Simulation summary

orthorhombic TiSCl [Pmmn] was studied in r²SCAN+rVV10, where its ΔEf equals -1.79 eV per atom.

Within r²SCAN, tetragonal BaScNi4P4 (barium scandium nickel phosphide) [P4/mmm] is found to have a ΔEf of -0.94 eV per atom.

orthorhombic Sr-Au compound SrAu2 [Imma] was studied in r²SCAN+rVV10, where its ΔEf equals -0.76 eV per atom.

Within r²SCAN+rVV10, tetragonal Rb4TlSbCl12 [I4_1/amd] (spin-restricted) is found to have a ΔEf of -1.62 eV per atom.